the reaction Ru(PhEt)(chd)* → Ru(chd)* + PhEt* on Ru(10-15) precovered with 11.8 H per nm², 1.69 nm² cell, PhEt: ethylbenzene, chd: 1,3-cyclohexadiene / rev-vdW-DF2 (remark: this method missed its lab check on clean surfaces' barriers; the barrier may be too high, as the path starts above the reactants' lowest state; the clean surface's value is doubtful) / energy of the transition state less that on the clean surface, both relative to the gas 2.04 eV
the reaction Ir(acac)(CO)2* → Ir(acac)(CO)* + CO* on Ir(111) precovered with 15.5 Zn per nm², 1.61 nm² cell, acac: acetylacetonate / optB88-vdW//rev-vdW-DF2 (remark: the same calculation in rev-vdW-DF2 missed its lab check on clean surfaces' barriers; it binds differently on the clean surface) / energy of the transition state less that on the clean surface, both relative to the gas 2.67 eV
conversion of one adsorbed N₂H₄ to 2 adsorbed NH₂ species on the molybdenum (110) surface precovered by C₆H₆ at an areal density of 1.1 per nm², slab area 1.75 × 10⁻¹⁴ cm² per cell / optB88-vdW//rev-vdW-DF2 (remark: the same calculation in rev-vdW-DF2 missed its lab check on clean surfaces' barriers; the clean surface's cell may differ in width) / energy of the transition state less that on the clean surface, both relative to the gas 0.35 eV